Computed values

Crystal  System  Functional  ΔH_rxn(298 K) [eV]
net ALD reaction MoBr4(g) + 4 SiH3N(CH3)2(g) → MoSi2(s) + 8 H2(g) + 2 SiBr2(g) + 4 CH3NCH2(g)  -  CCSD(T) with measured sublimation enthalpies and rev-vdW-DF2's formation energy of the solid  3.29
reaction Ru(acac)2(CO)2(g) + 2 BH3(g) → Ru(s) + 2 BH2OC(CH3)(CHC(CH3)(O))(g) + 1/4 Hacac(g) + 3/4 CO2(g)  Hacac: acetylacetone (enol), acac: acetylacetonate  CCSD(T) with measured sublimation enthalpies  -4.02